Computed values

At the r²SCAN+rVV10 with HSE06 band edges level, S vacancy in BiInS3 [P21/m] (site 2e at 0.75 0.25 0.48, in the growth that favours it most) (remark: further charges may be stable) shows an E_form at the VBM (q = +2) of -1.09 eV, an E_form at the VBM (q = +1) of 0.06 eV and an E_form at the VBM (q = 0) of 0.88 eV.

At the r²SCAN+rVV10 with HSE06 band edges level, a Pd vacancy defect in rubidium palladium selenide (Rb2Pd3Se4) [Fddd] (site 8a at 0.12 0.12 0.12, in the growth that favours it most) shows an E_form at the VBM (q = +2) of 0.98 eV, an E_form at the VBM (q = +1) of 0.89 eV, an E_form at the VBM (q = 0) of 1.20 eV, an E_form at the VBM (q = -1) of 1.99 eV and an E_form at the VBM (q = -2) of 3.23 eV.

At the r²SCAN with HSE06 band edges level, Mg on In's site in InGa3N4 [P-43m] (in equilibrium with the phases into which the crystal would decompose) (remark: further charges may be stable) shows an E_form at the VBM (q = 0) of 1.35 eV and an E_form at the VBM (q = -1) of 1.81 eV.

At the r²SCAN+rVV10 with HSE06 band edges level, Sb on Se's site in Ge4Se9 [Pca21] (site 4a at 0.15 0.34 0.48, in the growth that favours it most) shows an E_form at the VBM (q = +1) of 1.31 eV, an E_form at the VBM (q = 0) of 2.01 eV and an E_form at the VBM (q = -1) of 3.62 eV.

At the r²SCAN with HSE06 band edges level, an interstitial H atom in GaPSeS3 [P1] (in the growth that favours it most) (remark: further charges may be stable) shows an E_form at the VBM (q = +1) of 0.01 eV, an E_form at the VBM (q = 0) of 1.84 eV and an E_form at the VBM (q = -1) of 3.58 eV.

According to r²SCAN+rVV10 with HSE06 band edges, Ca vacancy in Ca6Bi2AsP [P21/c] (site 4e at 0.36 0.2 0.05, in the growth that favours it most) has an E_form at the VBM (q = +3) of 1.75 eV, an E_form at the VBM (q = +2) of 1.76 eV, an E_form at the VBM (q = +1) of 2.63 eV, an E_form at the VBM (q = 0) of 2.70 eV, an E_form at the VBM (q = -1) of 2.99 eV and an E_form at the VBM (q = -2) of 3.51 eV.

At the r²SCAN+rVV10 with HSE06 band edges level, an Ag self-interstitial in barium silver arsenide (BaAgAs) [P63/mmc] (in the growth that favours it most) (remark: further charges may be stable) shows an E_form at the VBM (q = +1) of 2.02 eV, an E_form at the VBM (q = 0) of 2.47 eV, an E_form at the VBM (q = -1) of 2.81 eV and an E_form at the VBM (q = -2) of 3.92 eV.

According to r²SCAN with HSE06 band edges, an O vacancy defect in alpha-Al2O3 [R-3c] (in the growth that favours it most) has an E_form at the VBM (q = +2) of -5.72 eV, an E_form at the VBM (q = +1) of -2.24 eV, an E_form at the VBM (q = 0) of 1.95 eV, an E_form at the VBM (q = -1) of 9.96 eV, an E_form at the VBM (q = -2) of 18.08 eV and an E_form at the VBM (q = -3) of 26.46 eV.

At the r²SCAN with HSE06 band edges level, Mg on the Al site in barium aluminum sulfide (BaAl4S7) [Pmn21] (site 4b at 0.25 0.18 0.42, in the growth that favours it most) (remark: further charges may be stable) shows an E_form at the VBM (q = +1) of 1.96 eV, an E_form at the VBM (q = 0) of 1.65 eV and an E_form at the VBM (q = -1) of 2.43 eV.

According to r²SCAN with HSE06 band edges, Si vacancy in Mg2Si2AsP3 [C2] (in the growth that favours it most) (remark: further charges may be stable) has an E_form at the VBM (q = +2) of 1.13 eV, an E_form at the VBM (q = +1) of 1.81 eV, an E_form at the VBM (q = 0) of 2.63 eV, an E_form at the VBM (q = -1) of 4.56 eV, an E_form at the VBM (q = -2) of 6.38 eV and an E_form at the VBM (q = -3) of 8.71 eV.

According to r²SCAN+rVV10 with HSE06 band edges, O vacancy in C2H4K2N2O5 [P21/c] (site 4e at 0.27 0.54 0.21, in equilibrium with the phases into which the crystal would decompose) (remark: Its formation energy is below zero at every Fermi level, so either the crystal takes up this defect in bulk, or a competing phase that would limit it isn't listed) has an E_form at the VBM (q = +1) of -0.93 eV and an E_form at the VBM (q = 0) of -1.17 eV.

According to r²SCAN with HSE06 band edges, Mg on Cu's site in CuAl3P2Se2 [P-4m2] (in the growth that favours it most) has an E_form at the VBM (q = +1) of -0.35 eV and an E_form at the VBM (q = 0) of 1.47 eV.